- HLi4N (C2/c), O at the N position, site fraction 1/4: DFT-PBEsol (remark: doubtful: it relaxed to a cell whose proportions differ from the given one's by over 8%) net spin moment of the cell 0.792 μB, largest spin moment on one atom 0.011 μB
- AlGa4InSb6 (P3m1), neutral Sb monovacancy (site 1 of 6), calculated in a cell of 36 atoms: PW91 (remark: doubtful) net spin moment of the cell 0.079 μB, largest spin moment on one atom 0.005 μB
- AgBiMo2O8 (I-4), neutral Cu interstitial, calculated in a cell of 24 atoms: DFT-r2SCAN (remark: doubtful) net spin moment of the cell 1 μB
- CaS (I4/mmm), neutral Ca monovacancy, (001)-oriented, in-plane biaxial strain of -1.5%, supercell size 32 atoms: DFT-PBEsol (remark: doubtful: the moment doesn't fit the electron count, so bands are partly filled on this k-mesh) net spin moment of the cell 0.779 μB, largest spin moment on one atom 0.082 μB
- In3Ga4As7 (Cm), neutral As vacancy (site 1 of 7), 42-atom cell: DFT-PBEsol (remark: doubtful: the moment doesn't fit the electron count, so bands are partly filled on this k-mesh) net spin moment of the cell 0.553 μB, largest spin moment on one atom 0.103 μB
- WMoSe2Te2 (P3m1), P substituting for Se (next to 3 W), 12.5% P: DFT-r2SCAN (remark: doubtful: the moment doesn't fit the electron count, so bands are partly filled on this k-mesh) net spin moment of the cell 0.618 μB, largest spin moment on one atom 0.085 μB
- graphite (C) (P63/mmc), neutral C vacancy (site 1 of 2), 36-atom cell: vdW-DF-cx (remark: doubtful: the moment doesn't fit the electron count, so bands are partly filled on this k-mesh) net spin moment of the cell 0.613 μB, largest spin moment on one atom 0.185 μB
- C6Si5Sn (P3m1), N at the C position (site 6 of 6), site fraction 1/24: DFT-PBEsol (remark: doubtful) net spin moment of the cell 0.118 μB, largest spin moment on one atom 0.018 μB
- ordered Hf0.5Zr0.5GeO4 (I-4), Bi at the Ge position (site 2 of 2), site fraction 1/4: DFT-PBEsol (remark: doubtful: the moment doesn't fit the electron count, so bands are partly filled on this k-mesh) net spin moment of the cell 0.815 μB, largest spin moment on one atom 0.132 μB
- I6Pb2Sn (P-3m1), Se at the I position (site 1 of 3), site fraction 1/24: HSEsol net spin moment of the cell 1 μB, largest spin moment on one atom 0.286 μB
- ordered CdSe0.5Te0.5 (R3m), Sb at the Se position, site fraction 1/7: LAK net spin moment of the cell 1 μB, largest spin moment on one atom 0.242 μB
- Br2Pb, Sb at the Pb position in a sheet, 11.1% Sb doping: DFT-PBE (remark: doubtful) net spin moment of the cell 0.500 μB, largest spin moment on one atom 0.162 μB